First-principles data

GeSi$_{2}$N$_{4}$ (space group Pm), (001)-plane biaxial strain: +2% by PBE (remark: doubtful) -> E(ε) − E(0) 11.07 meV per atom
V$_{3}$Pb (space group P6$_{3}$/mmc), (0001)-plane biaxial strain: -0.5% by PET-OMat-S (machine-learned potential) -> E(ε) − E(0) 0.489 meV per atom, average in-plane stress (tensile positive) -0.961 GPa
Ga5AlP6 (space group Cm), +2.25% shear strain between [001] and [010] by GFN1-xTB (tight binding) -> E(ε) − E(0) 1.456 meV per atom, σ$_{shear}$ 0.939 GPa
MnP-type nickel monosilicide (space group Pnma), (100)-plane biaxial strain: -1.5% by GFN1-xTB (tight binding) (remark: doubtful: it relaxed to a cell whose proportions differ from the given one's by over 8%) -> E(ε) − E(0) 2.050 meV per atom, average in-plane stress (tensile positive) -1.845 GPa
phenacite-type germanium nitride, (0001)-plane biaxial strain: +2%, cell clamped out of plane by PET-OMat-S (machine-learned potential) -> E(ε) − E(0) 12.82 meV per atom, average in-plane stress (tensile positive) 7.749 GPa
ordered Sn$_{0.5}$Ge$_{0.5}$Se (space group R$\bar{3}$m), +1.2% [11$\bar{2}$0] uniaxial strain by PBEsol -> E(ε) − E(0) 0.794 meV per atom, uniaxial normal stress (compression negative) 0.887 GPa
CdI2-type tin diselenide, +1.5% [11$\bar{2}$0] uniaxial strain, lateral dimensions fixed by PBE+D3(BJ) -> E(ε) − E(0) 1.753 meV per atom, uniaxial normal stress (compression negative) 1.460 GPa
InAl2Sb3 (space group P3m1), +1% uniaxial strain along [0001], other dimensions held by PBE+D3 -> E(ε) − E(0) 0.936 meV per atom, uniaxial normal stress (compression negative) 0.938 GPa
BaSr2Sn3O9 (space group P4/mmm), +1.5% biaxial strain in the (001) plane by PBEsol -> E(ε) − E(0) 5.748 meV per atom, average in-plane stress (tensile positive) 4.647 GPa
Ga$_{7}$Te$_{10}$ (space group R32), -2.4% [1$\bar{1}$00] uniaxial strain by MACE-MPA-0 (machine-learned potential) -> E(ε) − E(0) 1.897 meV per atom, uniaxial normal stress (compression negative) -0.757 GPa
ordered InGa$_{0.5}$Al$_{0.5}$O$_{3}$ (space group P$\bar{6}$m2), shear strain of +4.5% between the [0001] and [11$\bar{2}$0] directions by PBE -> E(ε) − E(0) 7.140 meV per atom, σ$_{shear}$ 4.366 GPa
In$_{3}$PAs$_{2}$ (space group Pmm2), (001)-plane biaxial strain: +2% by MACE-MPA-0 (machine-learned potential) -> E(ε) − E(0) 4.298 meV per atom, average in-plane stress (tensile positive) 1.185 GPa
InGaZnO4 (space group R3m), +1% uniaxial strain along [11-20] by SevenNet-l3i5 (machine-learned potential) -> E(ε) − E(0) 0.525 meV per atom, uniaxial normal stress (compression negative) 1.379 GPa
PbCd5S2Se4 (space group Cm), +1.5% uniaxial strain along [010] by PBEsol -> E(ε) − E(0) 0.708 meV per atom, uniaxial normal stress (compression negative) 0.585 GPa
rock salt magnesium selenide (space group Fm$\bar{3}$m), +1.5% [110] uniaxial strain by PBEsol -> E(ε) − E(0) 1.433 meV per atom, uniaxial normal stress (compression negative) 1.493 GPa
Hg3STe2 (space group P3m1), +1.5% uniaxial strain along [0001], other dimensions held by Stillinger-Weber (force field) -> E(ε) − E(0) 1.589 meV per atom, uniaxial normal stress (compression negative) 1.113 GPa